DFT results

Compound & Symmetry & Functional & Result \\
\hline
CoMnNbHf & F$\bar{4}$3m & r²SCAN & partial DOS of Hf 5d states at E$_F$ per eV and Hf atom 0.31; partial DOS of Nb 4d states at E$_F$ per eV and Nb atom 0.52; partial DOS of Mn 3d states at E$_F$ per eV and Mn atom 0.46; partial DOS of Co 3d states at E$_F$ per eV and Co atom 0.25 \\
CaKBr$_3$ & Cmcm & r²SCAN+SOC & valence-band spin splitting Δ$_v$ 0.00 meV; valence-band spin-splitting strength α$_v$ 0.00 eV Å; spin splitting of the conduction band 0.00 meV; SOC-induced spin-splitting parameter α (conduction band) 0.00 eV Å \\